Computed values

- TaWCo6 (P4/mmm): MACE-MPA-0 (machine-learned potential) volume 12 Å^3/atom